Compound & Symmetry & System & Functional & Remark & Result \\
\hline
4H-silicon carbide & - & substitutional Mg on the Si site (MgSi), in its lowest form at each charge & HSE06 & not checked against measurements & CTL (-1/-2) referenced to the valence band edge, cell volume changed hydrostatically by -1.5% 1.216 eV; CTL (-1/-2) referenced to the valence band edge, cell volume changed hydrostatically by +1.5% 1.203 eV; thermodynamic transition level ε(-1/-2) relative to the valence band maximum under -2% biaxial strain in the (001) plane 1.213 eV; thermodynamic transition level ε(-1/-2) relative to the valence band maximum under +2% biaxial strain in the (001) plane 1.061 eV; thermodynamic transition level (-1/-2) relative to the valence band maximum, uniaxial stress along [100] giving -1% strain, energetically preferred orientation 1.180 eV; thermodynamic transition level (-1/-2) relative to the valence band maximum, uniaxial stress along [100] giving +1% strain, energetically preferred orientation 1.193 eV \\
monoclinic HfO2 & P21/c & C on O's site next to interstitial H, in its lowest form at each charge & HSE06 & its two charges lie on unlike sites or axes; not checked against measurements & CTL (+1/-1) referenced to the valence band edge, cell volume changed hydrostatically by -1.5% 2.926 eV; CTL (+1/-1) referenced to the valence band edge, cell volume changed hydrostatically by +1.5% 2.848 eV; thermodynamic transition level ε(+1/-1) relative to the valence band maximum under -2% biaxial strain in the (001) plane 2.909 eV; thermodynamic transition level ε(+1/-1) relative to the valence band maximum under +2% biaxial strain in the (001) plane 2.907 eV; defect level E(+1/-1) − E$_v$, uniaxially stressed along [100] to -1% strain 2.905 eV; defect level E(+1/-1) − E$_v$, uniaxially stressed along [100] to +1% strain 2.858 eV \\
wurtzite aluminum nitride & P6$_3$mc & H interstitial (H$_{\mathrm{i}}$), in its lowest form at each charge & HSE06 & not checked against measurements & CTL (+1/-1) referenced to the valence band edge, cell volume changed hydrostatically by -1.5% 3.213 eV; CTL (+1/-1) referenced to the valence band edge, cell volume changed hydrostatically by +1.5% 3.242 eV; thermodynamic transition level ε(+1/-1) relative to the valence band maximum under -2% biaxial strain in the (001) plane 3.326 eV; thermodynamic transition level ε(+1/-1) relative to the valence band maximum under +2% biaxial strain in the (001) plane 3.101 eV; defect level E(+1/-1) − E$_v$, uniaxially stressed along [100] to -1% strain 3.253 eV; defect level E(+1/-1) − E$_v$, uniaxially stressed along [100] to +1% strain 3.205 eV \\